First-principles data

r2SCAN+rVV10 predicts that LuSeBr in Pmmn has a cell volume per atom of 29.0 A^3/atom.
r²SCAN predicts that MnLa2NaS5 in I4/mcm has a computed VBM–CBM gap of 0.00 eV.
r²SCAN gives PdBeKF5 in C2/c a magnetic moment per atom of 0.00 Bohr magnetons per atom.
HSE predicts that Na3ScBr6 in P21/c has a computed VBM–CBM gap of 4.58 eV.
Measurements on CsCl (Pm-3m) find a linear thermal expansion coefficient of 46 10⁻⁶/K and a Grüneisen parameter of 1.97 (at normal volume (V/V0 = 1)). PBEsol, quasi-harmonic to first order gives α-caesium chloride a mean linear thermal expansivity at 300 K calculated with the PBEsol functional of 52.0 ×10⁻⁶ K⁻¹, a mode-averaged Grüneisen parameter at 300 K calculated with the PBEsol functional of 2.31 and an isochoric thermal pressure coefficient at 300 K calculated with the PBEsol functional of 2.78 MPa/K.
GGA-PBE gives Ti6BaS8 in R-3 a ρ of 3.66 g/cm3, an energy above the lowest-energy combination of other phases of 124 meV/atom, a crystal binding energy relative to isolated atoms of 5.32 eV atom⁻¹ and a N(EF) of 0.78 per eV per atom.
HSE predicts that LaRhS3 in Pnma has a cell volume per atom of 19.3 A^3/atom.
r²SCAN predicts that TlPd6Y in Fm-3m has a cell volume per atom of 16.8 A^3/atom.
r²SCAN predicts that NiCa2Ge in Cmcm has a ρ of 4.09 g/cm3, an energy above the lowest-energy combination of other phases of 94 meV/atom, a crystal binding energy relative to isolated atoms of 3.63 eV atom⁻¹ and a N(EF) of 0.29 per eV per atom.
r²SCAN gives arsenopyrite-type RuSbTe in P21/c a cell volume per atom of 22.4 A^3/atom.
r2SCAN+rVV10 predicts that Ba2AgSbO6 in I4/m has a formation enthalpy of -1.98 eV atom⁻¹.
In the lab, Ru (hcp, P63/mmc) shows a work function of 4.71 eV (298 K). r²SCAN predicts that the (10-12) hcp ruthenium metal surface has an electron work function of 4.59 eV.
r²SCAN gives PdMn2Ca2As3 in P63/mmc a formation enthalpy of -0.97 eV atom⁻¹.
GGA-PBE predicts that GaNb4Ti5 in P4/mmm has a bulk modulus B of 131 GPa.
r²SCAN gives BeTi3C in Pm-3m a modulus of elasticity in shear of 120 GPa and a Young's modulus (Y) of 288 GPa.
r²SCAN gives BaFe2O2S2 in Fmmm a largest atom-resolved magnetic moment of 3.26 Bohr magnetons, a magnetic polarization J of 0.00 T and an E(lowest non-FM order) − E(FM) of -487 meV per magnetic atom.
r²SCAN predicts that double perovskite RuPr2LiO6 (remark: 4f moments left out) has a magnetic moment per atom of 0.00 Bohr magnetons per atom.
GGA-PBE gives VCsTe2 in I-4m2 a formation enthalpy of -0.51 eV atom⁻¹.
r²SCAN gives MnCu2GdO6 in C2/m a cell volume per atom of 11.9 A^3/atom.
HSE predicts that AgYSe2 in P212121 has a computed VBM–CBM gap of 2.05 eV.
r2SCAN+rVV10 predicts that Tc3S2Br5 in R3 has a ρ of 4.37 g/cm3 and a crystal binding energy relative to isolated atoms of 3.99 eV atom⁻¹.
r²SCAN gives BeCaLi2N2 in R-3m a cell volume per atom of 11.3 A^3/atom.
the RPA on formation and cohesion (on PBEsol's orbitals) gives CdPt2Ca2 in Immm a compound formation energy from RPA total energies of -0.80 eV atom⁻¹.
r²SCAN gives PaTh3O8 in R-3m a formation enthalpy of -4.09 eV atom⁻¹.
HSE predicts that Ba(OH)Cl·2H2O in P4/nmm has a computed smallest direct gap of 6.67 eV.
r²SCAN predicts that PtNaSi3 in I4mm has a computed VBM–CBM gap of 0.00 eV.
r²SCAN predicts that TiCrS2 in P63/mmc has a formation enthalpy of -1.24 eV atom⁻¹.
r2SCAN+U predicts that VCoO4 in Cc (spin-restricted) has a modulus of elasticity in shear of 89.9 GPa and a Young's modulus (Y) of 233 GPa.
r²SCAN gives Hf3InN4 in Pm-3m a cell volume per atom of 12.0 A^3/atom.
r²SCAN gives Mn4H9 in R-3m a formation enthalpy of 0.08 eV atom⁻¹.
r²SCAN predicts that TaInO3 in R-3 has a formation enthalpy of -2.43 eV atom⁻¹.
r²SCAN gives Ga4LuYb in Pmma a computed VBM–CBM gap of 0.00 eV.